r²SCAN ΔSCF gives a Zn atom (neighbours O at 1.92, 1.97 and 2.00 Å; H at 1.65 Å; nearest metal Zn at 2.78 Å; 1.65 Å from the defect) at an O vacancy holding two H (charge 0; as two H on metals; the missing O was bonded to 1 Ga and 2 Zn; nearest metals Ga at 1.8 Å, Zn at 2.0 Å, Zn at 2.8 Å, In at 2.9 Å and Ga at 3.7 Å) in a-InGaZnO₄ at a low density of 4.75 g/cm³ (remark: not checked against measurements; a learned potential made the glass) a Zn 2p binding energy relative to the average for zinc in the defect-free film of 0.17 eV.